{"formula": "pristine W(110)", "case": "surface W atom (bonded to 10 W, and to I of the adsorbate; level with the adsorbate-free surface's top heavy atom; one of 4 alike) beside reacted SiH2I2 (split into SiH2 (on W) and 2 × I (on W)), coverage 0.88 per nm²", "xc": "PBEsol ΔSCF on r²SCAN+rVV10 geometries", "remark": "its lab check passed, but had no case like this; other products may be lower", "core-level W 4f7/2 binding energy (from the Fermi level, calibrated to one measured line) [eV]": 31.20, "core-level W 4f7/2 binding-energy shift (relative to the substrate's own line) [eV]": -0.19}